First-principles data

With r2SCAN+D3(BJ), we obtain for Sr_Cs in Cs2VCl4Br2 (I4/mmm, No. 139) (on 1 of 8 sublattice sites) (remark: doubtful: the reference from which the result counts may be unsound) a ΔE_sub of -3.05 eV.